hybrid DFT (HSE06) predicts that Tc at the Hf position in monoclinic hafnium oxide in P21/c, no. 14 (charge +2, spin 1/2, about C1 symmetry, nucleus: Hf with 7 O at 2.02 to 2.27 Å, 3.32 Å from the atom with the most spin) (remark: hardly checked against measurements for such a metal; the isotropic part lacks core polarization) has a hafnium-177 hyperfine interaction tensor eigenvalue closest to zero of 7.24 MHz, a principal component of A(¹⁷⁷Hf) with the second-largest magnitude of 7.62 MHz and a ¹⁷⁷Hf A-tensor eigenvalue of largest magnitude of 9.62 MHz.